First-principles data

silver aluminum oxide (AgAlO2) (I-42d, #122), (110) surface plane, 7.0-Å-thick slab by BLYP (remark: doubtful: it includes the strain energy of another functional's geometry) -> surface energy σ 1.05 J m⁻²
ordered KI0.5Br1.5 (C2/m, #12) by PBEsol -> Γ-point frequency of the computational cell's topmost phonon branch 187.3 cm-1, E_mix (ref. KBr2 and KI2, both C2/m) -66.97 meV per atom
ordered Mo0.25W0.75SSe (Pm, #6) by HSE06+D3 -> 50th-percentile optical transition energy 5.323 eV, E_mix (ref. WSSe and MoSSe, both Pnnm) -1.494 meV per atom
lanthanum zirconium palladium antimonide (LaZrPd2Sb2) (P-3m1, #164) by PBEsol -> C33 120.2 GPa, C44 39.80 GPa, Poisson's ratio (Voigt–Reuss–Hill average) 0.330, longitudinal acoustic velocity (polycrystalline average) 4.243 km/s, v_t (polycrystal) 2.139 km/s, elastic-constant Debye temperature T_D 255.4 K
gold aluminum sulfide (AuAlS2) (P42/m, #84) by PBEsol+D3(BJ) -> direction-averaged hole mass m_h (harmonic mean) 0.902 m0
YAlCO (R-3m), (11-20) surface, 6.9 Å film by HSE06 -> computed band gap 2.13 eV
V-W-Cr compound V5W4Cr (P4/mmm, #123), (101) surface plane, 11.8-Å-thick slab by r²SCAN+rVV10 -> surface energy σ 3.83 J m⁻²
Ti2N2S (Cmc21, #36) by optPBE-vdW (remark: doubtful: it includes the strain energy of another functional's geometry) -> formation energy -1.39 eV/atom